Computed values

formula, system, method, remark, transition level above valence band of amorphous InGaZnO4 (+2/+1) [eV]
model 2 of the a-SiO2/a-InGaZnO4 interface with a nearby O vacancy and added S, 0.4 Å into the amorphous SiO2 from interface 1, TASK, one site in one model; a metastable level in HSE06; the defect moves or rebonds away from this site; includes a wider rearrangement of the stack; the same calculation in HSE06 missed its lab check, 0.73